{"formula": "methyl-functionalized amorphous SiO₂ (model of SiOCH) with 2.8 Si-CH₃/nm² and 1.4 OH/nm²", "case": "bis(1-dimethylamino-2-propoxo)nickel adsorbed on a full inhibitor layer of (dimethylamino)trimethylsilane (bound by SiMe3(NMe2) + H* → SiC3H9* + C2H7N; 0.7 per nm²), 1.45 nm² surface unit cell", "xc": "r2SCAN+rVV10", "remark": "not checked against measurements; one patch of a glass that a learned potential made; the slab may have a lower form", "molecular adsorption energy (negative if bound) [eV]": -0.89}
{"formula": "bare W(110)", "case": "(cyclopentadienyl)trimethoxohafnium adsorbed on a full inhibitor layer of acetic acid (bound by AcOH → C2H3O2* + ½ H2; 7.4 per nm²), less one molecule per cell,, 1.48 nm² cell, gas at 10 Pa", "xc": "transition-state theory on rev-vdW-DF2//r2SCAN+rVV10", "remark": "not checked against measurements; with estimated vibrations", "lg θeq for molecular adsorption at 250 °C, with no reactions considered": -11.6}
{"formula": "amorphous HfO2 with 6.7 OH per nm²", "case": "reaction GaCl3 → GaCl2* + Cl* at a full inhibitor layer of aniline (bound by aniline + OH* → C6H6N* + H2O; 4.2 per nm²), less one molecule per cell,, 1.19 nm² cell, gas at 10 Pa", "xc": "transition-state theory on r2SCAN+rVV10", "remark": "not checked against measurements; in the adsorbed product the ligand only bridges to the surface; one patch of a glass that a learned potential made; the product can fall back, so it assumes a further step that takes 1 s; with estimated vibrations", "log10(r_net / s⁻¹) per site at 150 °C, competing reactions neglected": -5.0, "log10(r_net / s⁻¹) per site at 250 °C, competing reactions neglected": -6.1, "log10(r_net / s⁻¹) per site at 350 °C, competing reactions neglected": -7.3}
{"formula": "bare TiN(100)", "case": "reaction Mo(CO)6 → Mo(CO)5* + CO* at a full inhibitor layer of CF3COOH (bound by CF3COOH → C2O2F3* + ½ H2; 5.6 per nm²), less one molecule per cell,, 1.78 nm² cell", "xc": "rev-vdW-DF2//r2SCAN+rVV10", "remark": "not checked against measurements", "final-state energy with products adsorbed, relative to reactants at infinite separation [eV]": 0.71}
{"formula": "Ru (0001), bare", "case": "reaction Hf(NMe2)4 → Hf(NMe2)3* + NMe2* (Hf(NMe2)4 = tetrakis(dimethylamido)hafnium) at a full inhibitor layer of butyltrihydroxysilane (bound by Si(nBu)(OH)3 → SiC4H11O3* + ½ H2; 5.1 per nm²), 1.57 nm² surface unit cell", "xc": "optB88-vdW//r2SCAN+rVV10", "remark": "not checked against measurements; a surface atom is drawn up, over an unknown barrier; from a constrained structure, not a true saddle; includes a rearrangement of the surface; its electronic state is in doubt; the inhibitors move aside, over an unknown barrier", "apparent activation energy relative to the separated reactants [eV]": 5.74, "activation barrier from the adsorbed state [eV]": 6.61, "inhibitor-induced shift in transition-state energy (inhibited minus uninhibited surface, each at its best site) [eV]": 8.30}
{"formula": "Cu (111), bare", "case": "reaction CCTBA → Co2(CO)5(C6H10)* + CO* (CCTBA = dicobalt hexacarbonyl tert-butylacetylene) at a full inhibitor layer of aniline (bound by aniline → C6H6N* + ½ H2; 5.4 per nm²), 1.48 nm² supercell, gas pressure 10 Pa", "xc": "transition-state theory on rev-vdW-DF2//r2SCAN+rVV10", "remark": "not checked against measurements; a structure isn't fully relaxed; a surface atom is drawn up, over an unknown barrier; from a constrained structure, not a true saddle; its electronic state is in doubt; with estimated vibrations", "activation energy for reaction out of the adsorbed state from the Arrhenius equation at 250 °C [eV]": 1.90, "log10 of the rate constant from the adsorbed state in s⁻¹ at 250 °C": -3.6, "log10 of the gross forward rate per site in s⁻¹ at 250 °C, not corrected for the reverse reaction": -13.8}
{"formula": "Mo (110), bare", "case": "AlCl3 adsorbed on a full inhibitor layer of butanethiol (bound by BuSH → C4H9S* + ½ H2; 5.9 per nm²), 1.54 nm² surface unit cell", "xc": "rev-vdW-DF2//r2SCAN+rVV10", "remark": "not checked against measurements", "molecular adsorption energy (negative if bound) [eV]": -0.42}